HSE06 on r²SCAN geometries predicts that an O atom (bonded to 1 In and 2 Ga; to 2 In and 2 Ga without the defect; 3.06 Å from the defect) at interstitial H (charge +1; as a hydroxyl; nearest metals In at 2.5 Å, Ga at 2.7 Å, In at 2.7 Å, In at 2.8 Å and Ga at 2.9 Å) in non-crystalline In-Ga oxide of metal composition In:Ga = 1:1 (remark: such values missed their lab check; a learned potential made the glass) has a C_Q (e²qQ/h) of ¹⁷O of 3.52 MHz.
HSE06-D3(BJ) on r²SCAN+rVV10 geometries gives a bilayer of PtSSe (S-Pt-Se from the bottom) on HfS2 in AbC CaB stacking (stacking sequence read from the bottom up, capital letters denote anions, lattice-matched by strain) (remark: not checked against measurements; sensitive to the layer spacing, which this method didn't relax) an interlayer sliding energy measured from the AbC AbC registry of 147.45 meV per unit cell.
r²SCAN predicts that 2 H added to a regular Si-Si bond near the interface of SiO2 on Si-strained Si0.75Ge0.25(001) (at a depth of 1.6 Å in the Si0.75Ge0.25 from interface 1) (remark: one site in one model; one charge is only metastable; the defect moves or rebonds away from this site; its depth differs with its charge; the same calculation in HSE06 missed its lab check) has a (+2/+1) charge transition level above the VBM of Si0.75Ge0.25 of -1.02 eV.
HSE gives the (O_N–O_N) defect complex in AlN (charge +1, spin 1/2, about Cs symmetry, nucleus: Al with 2 N at 1.88 to 1.91 Å and 2 O at 1.99 to 2.00 Å, with the most spin) (remark: this charge is never the stable one; the isotropic part lacks core polarization) an isotropic hyperfine parameter a for ²⁷Al of 432 MHz and a ²⁷Al anisotropic hyperfine constant b (A∥ = a + 2b) of 21.6 MHz.
HSE predicts that vanadium on the silicon site in beta-SiC (spin state with total moment 0 μB for defect charge +1 and 1 μB for defect charge 0) (remark: such values missed their lab check) has a PL band width W(0 K) for electron capture by the +1 state of 0.43 eV and a FWHM at 0 K of the luminescence from hole capture by a centre of charge 0 of 0.41 eV.
r²SCAN+rVV10 predicts that the reaction H2O → OH* + H* (dissociative adsorption) on Si(100)-p(2×2) buckled-dimer surface, adsorbate-free (lateral cell size 1.18 nm²) has a TS bond length of the new H-Si bond of 1.86 Å, a TS bond length of the new O-Si bond of 1.81 Å, a saddle-point distance R(H···O) of the bond broken in the reaction of 1.27 Å and a lower bound on the imaginary frequency of the transition state of 1259 cm⁻¹.
r²SCAN predicts that the asymmetric 52.2° grain boundary (3 -4 0)/(2 -11 10) (Σ75) in fcc Al has a V_exc per unit area of 0.41 Å.
r²SCAN+rVV10 gives the etch step (*Ge)2GeF2 + HF(g) + NH3(g) → (*Ge)GeF3 + *GeH + NH3(g) (HF breaking the Ge-Ge back bond, with NH3 as the proton's relay; once the site has reacted with 1 HF) on Ge(100)-(2×1), with one H on each dimer atom (1.28 nm² cell) (remark: not checked against measurements) a simultaneous adsorption energy of both reactant molecules (below zero when bound) of -1.26 eV, an energy of the separated products relative to the separated reactants of -0.13 eV, a ΔE (separated reactants → adsorbed products) of -0.45 eV and an E_des of the gaseous product of 0.32 eV.
r²SCAN gives Sc_Zn in ZnTe (spin state with total moment 0 μB for defect charge +1 and 1 μB for defect charge 0) (remark: such barriers missed their lab check, and real ones can be far lower) a classical activation energy for electron capture at charge +1, from the CC diagram of 0.04 eV and an activation barrier for capture of an electron at charge +1, Marcus model of 0.04 eV.
optB86b-vdW on r²SCAN geometries gives vacancy-mediated potassium diffusion in NiSi (No. 62) (Si sublattice, paired with V_Si, lattice parameters b < a < c, rich limits at the elemental references or the onset of spontaneous vacancy formation, other compounds not considered) (remark: the same calculation in r2SCAN missed its lab check; an upper bound; diffusion in real samples may be far faster) a diffusion activation energy at the equilibrium vacancy concentration under Ni-rich conditions of 1.01 eV and a diffusion activation energy at the equilibrium vacancy concentration under Si-rich conditions of 2.00 eV.
RPBE at r²SCAN's lattice gives the (Cu_Ga–O_As) defect complex in GaAs (charge state -1, C_3v symmetry) an average O–Ga bond length (3 bonds of the defect O, 64-site supercell, single k-point) of 2.030 Å.
r²SCAN predicts that Rh_Mg in MgZn3Se4 (No. 215) (atomically ordered alloy) has a QTAIM charge of the Rh atom with the defect in the +2 charge state of 0.42 e, a QTAIM charge of the Rh atom with the defect in the +1 charge state of 0.43 e, a QTAIM charge of the Rh atom with the defect in the 0 charge state of 0.44 e and a QTAIM charge of the Rh atom with the defect in the -1 charge state of 0.23 e.